First-principles data

| compound | space group | system | functional | remark | result |
|---|---|---|---|---|---|
| KMg2Cd2Bi3 | R-3m, #166 | - | DFT (PBEsol) | - | bulk modulus 26 GPa |
| Mo3WN8 | P-6m2 | - | DFT (r2SCAN) | - | static dielectric constant 14.5 |
| MnCo5Pt2 | I4/mmm | - | DFT (PBEsol) | - | volume 11.9 Å³ per atom |
| SrAg2Te2 | P-3m1, #164 | - | PET-OMat-S (machine-learned potential) | doubtful: the cell is unstable against strain in DFT | elastic constant C11 64.61 GPa; elastic constant C12 33.68 GPa; elastic constant C13 28.23 GPa; elastic constant C33 62.39 GPa; elastic constant C44 -9.68 GPa |
| WAl | P-1, #2 | - | DFT (r2SCAN) | - | density of states within about 0.4 eV of the Fermi level 0.459 states/eV per atom; Drude plasma energy (mean over directions) 6.799 eV; resistivity times mean free path, ρλ (mean over directions) 8.714 10⁻¹⁶ Ω m² |
| LaCoPoO6 | P312, #149 | (0001)-plane biaxial strain: +4.5% | DFT (r2SCAN) | - | strain normal to the (0001) plane -4.839 % |
| SrCdF4 | I41/a, #88 | - | DFT (PBEsol) | doubtful | hole mass (harmonic mean over directions) 4.131 m_e |
| InAl6P6As | R3m | on the lattice of GaAl6P6As | HLE16 | - | calculated band gap 2.32 eV |
| V2CSb | P63/mmc, #194 | - | DFT (PBEsol) | - | lowest optical phonon at the zone centre (negative if imaginary) 73.75 cm⁻¹ |
| Ca2CuIn | P4/mmm | on the lattice of Ca2AgIn | DFT (r2SCAN) | - | mean distance to the nearest neighbour 3.212 Å; mean distance from the Cu site to its 8 nearest neighbours 3.150 Å |
| La8AgAuAl2 | I4/mmm, #139 | - | DFT (r2SCAN) | - | lowest optical phonon at the zone centre (negative if imaginary) 39.01 cm⁻¹ |
| Cs2TiTeO6 | Fm-3m, #225 | - | MACE-MPA-0 (machine-learned potential) | - | bulk modulus 113 GPa |
| LuScB2O6 | R-3, #148 | +1% [0001] uniaxial strain | CAM-B3LYP | - | volume 10.7 Å³ per atom |
| Cd2HgS2Se | Imm2, #44 | - | PET-OMAD-S (machine-learned potential) | without LO-TO splitting | highest zone-center phonon frequency 277 cm⁻¹ |
| NaCu2Ag3Cl6 | C2, #5 | - | DFT (PBEsol) | - | volume 23.3 Å³ per atom |
| ordered Mg0.5Hg0.5SnAs1.5P0.5 | P1, #1 | - | PET-OMAD-S+D3(BJ) (machine-learned potential) | without LO-TO splitting | highest zone-center phonon frequency 364 cm⁻¹ |
| MoPt2Ag | P4/mmm, #123 | - | EAM (force field) | - | volume 15.7 Å³ per atom |
| Al2AsSb | P-4m2 | -2.4% biaxial strain in the (001) plane | DFT (r2SCAN) | - | energy relative to the unstrained cell 10.10 meV/atom; mean in-plane stress, positive in tension -2.655 GPa |
| Mg3BeSTe3 | R3m, #160 | - | DFT (PBEsol) | - | elastic Debye temperature 235.4 K |
| RbPbSbCl6 | P312 | at 1.5 GPa | hybrid DFT (HSE06) | - | calculated band gap 3.76 eV |
| Ba2Zn | I4/mcm, #140 | - | DFT (PBEsol) | - | bulk modulus 16 GPa |
| LaCr2Ge2C | P4/mmm | - | DFT (LDA) | - | net magnetic moment 0.48 μB per atom |
| NbMoSi4 | C2/m, #12 | under 1.5 GPa | AM05 | - | density of states within about 0.2 eV of the Fermi level 0.282 states/eV per atom |
| MgGa2GeN4 | I-42m, #121 | - | PET-OMat-S (machine-learned potential) | - | formation energy -0.55 eV per atom |